Computed values

Compound, System, Method, Remark, Result
bixbyite In₂O₃, "Zn–Al complex (Zn_In–Al_In), charge -1, on the In site with 6 O at 2.18 Å and the In site with 6 O at 2.13 to 2.23 Å, atom: Al with 6 O at 1.92 to 2.03 Å, part of the defect", PBEsol ΔSCF on r2SCAN geometries, "such values missed their lab check, which had only other elements", Al 2p core-level binding energy shift relative to substitutional Al on the In site in charge state 0 -0.48 eV
Al₂O₃ film on the GaN(0001) substrate, Al atom (bonded to 4 O at 1.76 to 1.80 Å; 2.5 Å from the defect's centre; 1.6 Å into the amorphous Al2O3 from the interface at the N face (000-1) of GaN) at an N vacancy (charge +1; 0.9 Å into the GaN from the interface at the N face (000-1) of GaN) in a stack, PBEsol ΔSCF on HSE06 geometries, atoms' shifts narrowly missed their lab check; one small model of the interface; the glass has partly ordered; the frozen core made Al's shifts 12% off in test molecules, "Al 2p CLS vs. mean BE inside defect-free a-Al₂O₃ 0.85 eV; initial-state part of ΔEB(Al 2p) w.r.t. the mean EB of interior sites in amorphous Al₂O₃ with the defect absent 0.95 eV; Al 2p binding energy shift arising from final-state effects, relative to the average line inside the amorphous Al₂O₃ in the absence of the defect -0.10 eV"
a-Al₂O₃/a-InGaZnO₄ stack, Al atom (bonded to 4 O at 1.67 to 1.89 Å; 2.7 Å from the defect's centre; 4.1 Å into the amorphous Al2O3 from the interface) at an O vacancy with added N (charge +5; 1.8 Å into the amorphous Al2O3 from the interface) in a stack, r2SCAN ΔSCF on HSE06 geometries, atoms' shifts narrowly missed their lab check; one small model of the interface; includes a wider rearrangement of the stack; an unsure alignment; atoms move off their sites; the frozen core made Al's shifts 12% off in test molecules, XPS binding-energy shift of Al 2p from the same atom's defect-free value 1.65 eV
amorphous ZrO2 on amorphous Al2O3, Al atom (bonded to 4 O at 1.75 to 1.77 Å; 2.2 Å from the defect's centre; 3.2 Å into the amorphous Al2O3 from the interface) at an O vacancy (charge +2; 1.1 Å into the amorphous Al2O3 from the interface) in a stack, PBEsol ΔSCF on HSE06 geometries, atoms' shifts narrowly missed their lab check; one small model of the interface; the frozen core made Al's shifts 12% off in test molecules, "XPS binding-energy shift of Al 2p from the same atom's defect-free value 0.85 eV; contribution of initial-state effects to the aluminum 2p XPS shift compared with the same atom without the defect 0.75 eV; ΔEB^final(Al 2p), screening term only, vs. the same atom without the defect 0.10 eV"
heterostructure of Al₂O₃ on 4H-SiC with (0001) substrate orientation, "Al atom (bonded to 2 O at 1.78 to 1.84 Å, 1 C at 2.00 Å and 1 Al at 2.49 Å; 2.0 Å from the defect's centre; 1.1 Å into the amorphous Al2O3 from the interface at the C face (000-1) of 4H-SiC) at an O vacancy (charge -2; 1.8 Å into the amorphous Al2O3 from the interface at the C face (000-1) of 4H-SiC) in a stack", HSE06 ΔSCF, atoms' shifts narrowly missed their lab check; one small model of the interface; the frozen core made Al's shifts 12% off in test molecules, Al 2p CLS vs. mean BE inside defect-free a-Al₂O₃ -3.06 eV
Al₂O₃ film on the Si(001) substrate, Al atom (bonded to 3 O at 1.79 to 1.81 Å and 1 Al at 2.46 Å; 1.6 Å from the defect's centre; 6.9 Å into the amorphous Al2O3 from the other interface) at an O vacancy (charge 0; 6.7 Å into the amorphous Al2O3 from the interface) in a stack, r2SCAN ΔSCF on HSE06 geometries, atoms' shifts narrowly missed their lab check; one small model of the interface; includes a wider rearrangement of the stack; the frozen core made Al's shifts 12% off in test molecules, XPS binding-energy shift of Al 2p from the same atom's defect-free value -0.96 eV
polar-oriented Al₀.₂₅Ga₀.₇₅N with Si₃N₄ overlayers, Al atom (bonded to 3 N at 1.86 to 1.90 Å and 1 Se at 2.38 Å; bonded to the added Se; 1.0 Å into the Al0.25Ga0.75N from the interface at the metal face (0001) of Al0.25Ga0.75N) at an N dangling bond (backed by two Si and one Al) with Se in place of the N (charge +2; 1.4 Å into the amorphous Si3N4 from the interface at the metal face (0001) of Al0.25Ga0.75N) in a stack, r2SCAN ΔSCF on HSE06 geometries, atoms' shifts narrowly missed their lab check; one small model of the interface; includes a wider rearrangement of the stack; its carriers may lie in a trap of the stack's own; a bond of the stack has broken; the frozen core made Al's shifts 12% off in test molecules, XPS binding-energy shift of Al 2p from the same atom's defect-free value 0.37 eV
cation-terminated In₀.₅Ga₀.₅As(001)/Al₂O₃ heterostructure, Al atom (bonded to 5 O at 1.83 to 1.95 Å and 1 F at 2.10 Å; bonded to the added F; 2.3 Å into the amorphous Al2O3 from the interface) at a Ga dangling bond (backed by two As and one O) with added F (charge 0; at the interface) in a stack, HSE06 ΔSCF, atoms' shifts narrowly missed their lab check; one small model of the interface; the alloy is an ordered stand-in; the frozen core made Al's shifts 12% off in test molecules, Al 2p CLS vs. mean BE inside defect-free a-Al₂O₃ -0.31 eV